Calculated properties

bixbyite indium oxide (Ia-3), molybdenum-oxygen pair (Mo_In–O_i), charge +1, on the In site with 6 O at 2.13 to 2.23 Å, atom: Mo with 7 O at 1.80 to 2.41 Å, part of the defect / r2SCAN ΔSCF (remark: such values missed their lab check, which had only other elements; less sure, as charge may have moved towards the hole) / Mo 3d BE shift referenced to the molybdenum-on-indium defect with charge +3: -0.82 eV / Mo 3d XPS shift due to final-state effects (referenced to molybdenum substituting for indium in the +3 charge state): -0.03 eV